{"compound": "Tl2TcI2Cl4", "space_group": "C2/m", "method": "r2SCAN+rVV10", "m_e* (DOS) [m_0]": 1.8, "effective density of states at the conduction band edge at 300 K [cm^-3]": 6.2e+19, "separation between the lowest conduction band and the next one of the same spin [eV]": 0.08, "m_h [m_0]": 2.0, "hole DOS mass m_dh [m_0]": 3.9, "valence-band effective DOS at 300 K [cm^-3]": 1.9e+20}
{"compound": "Na4Sr2SiP4", "space_group": "Cc", "method": "r²SCAN", "m_e* (DOS) [m_0]": 0.34, "effective density of states at the conduction band edge at 300 K [cm^-3]": 5.1e+18, "splitting between the lowest and second-lowest conduction bands [eV]": 0.81, "m_h [m_0]": 3.4, "hole DOS mass m_dh [m_0]": 7.6, "valence-band effective DOS at 300 K [cm^-3]": 5.2e+20}
{"compound": "Ca2Pd3O8", "space_group": "C2/m", "method": "r²SCAN", "m_e* (DOS) [m_0]": 4.3, "effective density of states at the conduction band edge at 300 K [cm^-3]": 2.2e+20, "splitting between the lowest and second-lowest conduction bands [eV]": 0.28, "m_h [m_0]": 13, "hole DOS mass m_dh [m_0]": 20, "valence-band effective DOS at 300 K [cm^-3]": 2.2e+21}
{"compound": "K3Na3MgCl8", "space_group": "R-3m", "method": "r2SCAN+rVV10", "m_e* (DOS) [m_0]": 0.46, "effective density of states at the conduction band edge at 300 K [cm^-3]": 7.7e+18, "splitting between the lowest and second-lowest conduction bands [eV]": 1.42, "m_h [m_0]": 5.6, "hole DOS mass m_dh [m_0]": 9.3, "valence-band effective DOS at 300 K [cm^-3]": 7.2e+20}